| compound | space group | case | theory | ionization potential [eV] |
|---|---|---|---|---|
| LaTiTaO6 | P312 | (11-20) surface, 7.9 Å film | DFT (PBE) | 6.57 |